Computed values

Task: estimate the PBEsol result for GaP [R-3m].
Answer: a-axis length 3.829 Å and c 19.07 Å

Task: estimate the PBE result for PtSiS [P213].
Answer: a-axis length 5.841 Å

Q: What does PBE give for the La_Sc defect in TaScO4 [C2/c] (site fraction 1/4)?
A: The a-axis length is 6.924 Å, the unit-cell edge length b is 10.96 Å, the c is 5.023 Å, the ⟨d_NN⟩ (dopant site, 8-fold coordination) is 2.445 Å and the volume change per atom is 5.934 %.

Q: What does r2SCAN give for GaAl2As3 [Imm2]?
A: The a-axis length is 4.014 Å, the unit-cell edge length b is 12.04 Å, the c is 5.671 Å, the mass density is 4.223 g/cm^3, the average distance from each atom to its closest neighbor is 2.456 Å and the minimum interatomic distance is 2.455 Å.

Q: What does PBE give for zinc-blende Si0.5Ge0.5?
A: The a-axis length is 5.597 Å, the mass density is 3.816 g/cm^3, the average distance from each atom to its closest neighbor is 2.424 Å and the mean bond length at the Si site for 4-fold coordination is 2.424 Å.

Task: estimate the r2SCAN result for vanadium replacing Ti (site 2 of 2) in TaTi2HfSi8 [Pm] (site fraction 1/4).
Answer: a-axis length 7.110 Å, unit-cell edge length b 3.586 Å, c 7.152 Å, ⟨d_NN⟩ (dopant site, 10-fold coordination) 2.659 Å and volume change per atom -0.922 %

Task: estimate the r2SCAN+D3(BJ) result for the Sb_W defect in ordered W0.5Mo0.5Se2 [P-6m2] (site fraction 1/4).
Answer: a-axis length 3.392 Å, c 12.86 Å, ⟨d_NN⟩ (dopant site, 6-fold coordination) 2.671 Å and volume change per atom 4.241 %

Task: estimate the PBEsol result for the Ge_Al defect (next to 4 P) in Al3P2As [P3m1] (site fraction 1/12).
Answer: a-axis length 3.925 Å, c 9.553 Å, ⟨d_NN⟩ (dopant site, 4-fold coordination) 2.402 Å and volume change per atom -0.100 %

Task: estimate the PBE result for P substituting for O (next to 2 Al) in YAlO3 [R3] (8.33% P).
Answer: a-axis length 5.262 Å, c 16.21 Å, ⟨d_NN⟩ (dopant site, 2-fold coordination) 2.606 Å and volume change per atom 4.839 %

Q: What does PBE give for the Ni_Co defect (14-fold site) in PtCo2Fe3 [P2/m] (25% Ni doping)?
A: The a-axis length is 6.342 Å, the unit-cell edge length b is 2.739 Å, the c is 8.616 Å, the ⟨d_NN⟩ (dopant site, 14-fold coordination) is 2.697 Å and the volume change per atom is -0.689 %.

Q: What does PBEsol give for Ir substituting for Pt in ZrPtSi2 [Pmn21] (1 in 8)?
A: The a-axis length is 4.052 Å, the unit-cell edge length b is 5.751 Å, the c is 5.296 Å, the ⟨d_NN⟩ (dopant site, 7-fold coordination) is 2.522 Å and the volume change per atom is -0.202 %.

Q: What does PBE give for ordered GaP0.5As0.5 [P3m1]?
A: The a-axis length is 3.964 Å, the c is 6.536 Å, the mass density is 4.581 g/cm^3, the average distance from each atom to its closest neighbor is 2.415 Å and the mean bond length at the P site for 4-fold coordination is 2.410 Å.